First-principles data

According to scalar-relativistic r2SCAN, a free pair of neutral argon and zirconium atoms (lowest electronic state found, spin-unrestricted) (remark: spin-contaminated, so the true ground state's may differ) has a net number of unpaired spins (0.35 Å apart) of 2, a net number of unpaired spins (1.2 Å apart) of 0.00, a net number of unpaired spins (1.3 Å apart) of 0.00, a net number of unpaired spins (1.4 Å apart) of 0.00, a net number of unpaired spins (1.5 Å apart) of 0.00 and a net number of unpaired spins (1.6 Å apart) of 2.
According to RPBE//rev-vdW-DF2, the decomposition of the BH adsorbate to B and H adatoms on ruthenium (10-15) (remark: not checked against measurements) has a reaction energy (each species adsorbed separately) of -0.26 eV.
According to rev-vdW-DF2, the splitting of surface-bound SiH into hydrogen and silicon adatoms on the (111) face of rhodium already carrying 7.0 SiCl per square nanometer (1.01 nm² cell) (remark: not checked against measurements) has a reaction energy (each species adsorbed separately) of 0.03 eV.
At the HISS level, near-interfacial oxygen vacancy in the Al2O3/GaN(0001) system (1.1 Å into the amorphous Al2O3 from interface 2, the N face, (000-1), of GaN against Al2O3, at a site bonded to 3 Al) (remark: one site in one model; a nearby site is lower; a lower state of another sort isn't counted; the defect moves or rebonds away from this site; a lower structure may be missing; the same calculation in HSE06 missed its lab check) shows an effective correlation energy U (charge +1) of 0.07 eV.